HSE06-D3(BJ)//r2SCAN+rVV10 with a CCSD(T) cluster correction predicts that the etch step (*O)SiF3 + HF(g) → *OH + SiF4(g) (HF breaking the last Si-O back bond) on α-cristobalite SiO2(101) with 4.9 single silanols per nm² (1.63 nm² cell) (remark: r2SCAN+rVV10 missed its lab check on barriers) has an activation barrier relative to the adsorbed reactants of 1.39 eV, an E_TS (relative to separated reactants) of 0.84 eV and a backward barrier from the surface-bound products of 1.12 eV.